DFT results

At the r2SCAN+rVV10 level, the reaction C6H15OSi* + H* → C6H16OSi at a full inhibitor layer of butyl(dimethylamino)dimethylsilane (bound by SiMe2(nBu)(NMe2) + H* → SiC6H15* + C2H7N; 2.1 per nm²) on amorphous SiO2 with 4.1 OH per nm² (1.45 nm² cell) (remark: one patch of a glass that a learned potential made; the slab has a lower form) shows an O-Si distance of the bond formed in the reaction, in the product geometry of 1.66 angstrom.